First-principles data

formula; case; functional; Eckart tunneling factor at the highest transition state (100 °C); Eckart tunneling factor at the highest transition state (200 °C); Eckart tunneling factor at the highest transition state (300 °C); Eckart tunneling factor at the highest transition state (400 °C)
gas-phase reaction WF6 + SiH3OH → W(OSiH3)F5 + HF; "second reactant: a molecular model of a lone silanol, in its smallest model; surface modeled: silica"; ωB97M-V//ωB97X-D3(BJ); 1.1; 1.1; 1; 1